DFT results

Cs2LiYAt6 in Fm-3m, no. 225 was studied in r2SCAN+rVV10, where its calculated direct gap E_g^dir equals 2.97 eV, its calculated band gap with SOC equals 2.38 eV and its calculated SOC-corrected minimum direct gap equals 2.38 eV.
ordered LiBr0.5Cl0.5 in P3m1, no. 156 was studied in r²SCAN, where its calculated direct gap E_g^dir equals 5.80 eV.
Within HSE, Ba2BiV3O11 in P21/c is found to have a calculated direct gap E_g^dir of 4.46 eV, a calculated band gap with SOC of 4.11 eV and a calculated SOC-corrected minimum direct gap of 4.16 eV.
Rb2TmYTe4 in P2/m was studied in HSE (remark: 4f levels left out), where its calculated direct gap E_g^dir equals 2.00 eV.
Within HSE, YCu5S4 (yttrium copper sulfide) in Immm, no. 71 is found to have a calculated direct gap E_g^dir of 1.36 eV and a calculated band gap with SOC of 1.34 eV.
Within HSE, Rb2KNpF6 in P21/c is found to have a calculated direct gap E_g^dir of 2.55 eV.
Within HSE, RbAg2SbSe4 in I-42m, no. 121 is found to have a calculated direct gap E_g^dir of 1.33 eV, a calculated band gap with SOC of 0.73 eV and a calculated SOC-corrected minimum direct gap of 1.34 eV.
Within HSE, Rb2Tl2SnBr6 (rubidium thallium tin bromide) in C2/m, no. 12 is found to have a calculated direct gap E_g^dir of 3.26 eV, a calculated band gap with SOC of 2.96 eV and a calculated SOC-corrected minimum direct gap of 3.02 eV.
RbFeTeO6 in P312, no. 149 was studied in HSE, where its calculated direct gap E_g^dir equals 2.74 eV and its calculated band gap with SOC equals 2.69 eV.
Within HSE, Rb2Cd2PdBr8 in C2/m is found to have a calculated direct gap E_g^dir of 2.88 eV and a calculated band gap with SOC of 2.81 eV.
pyrochlore Cd2Sb2O7 was studied in HSE, where its calculated direct gap E_g^dir equals 2.38 eV, its calculated band gap with SOC equals 2.24 eV and its calculated SOC-corrected minimum direct gap equals 2.35 eV.
Rb4Zr6CCl18 in C2/m was studied in HSE, where its calculated direct gap E_g^dir equals 1.90 eV and its calculated band gap with SOC equals 1.88 eV.
Within HSE, C26H20B2Cl2N4O4 in P-1, no. 2 is found to have a calculated direct gap E_g^dir of 1.89 eV and a calculated band gap with SOC of 1.89 eV.
C2H6ONCl in P21/m was studied in HSE, where its calculated direct gap E_g^dir equals 5.92 eV and its calculated band gap with SOC equals 5.75 eV.
Within HSE, FrGdO2 in P63/mmc is found to have a calculated direct gap E_g^dir of 3.97 eV and a calculated band gap with SOC of 3.93 eV.
Within HSE, Y(OH)Se in P21/m is found to have a calculated direct gap E_g^dir of 3.78 eV and a calculated band gap with SOC of 3.04 eV.